First-principles data

SrCuTe2Se4 (I-42m) was studied in r2SCAN+rVV10, where its real relative permittivity (n² − k²) at 633 nm equals -1.7 and its imaginary part of the dielectric constant at a wavelength of 633 nm equals 7.1.
Y2Cu2Ge3 (Cmcm, #63) was studied in r2SCAN, where its average net Bader charge per Y atom equals 1.63 e, its average net Bader charge per Cu atom equals -0.21 e and its average net Bader charge per Ge atom equals -0.95 e.
Pb3O2I2 (Pnma, #62) was studied in r2SCAN+rVV10, where its me* equals 0.71 m₀.
Rb4Hg3F10 (I4/mmm, #139) was studied in HSE06, where its calculated smallest valence-to-conduction band separation at the same k-point equals 4.48 eV, its calculated band-gap energy (incl. SOC) equals 2.58 eV and its calculated SOC-corrected minimum direct gap equals 4.34 eV.